{"formula": "cristobalite-type boron phosphate", "xc": "r2SCAN meta-GGA", "remark": "doubtful", "longest O bond length in the first coordination shell [angstrom]": 1.527}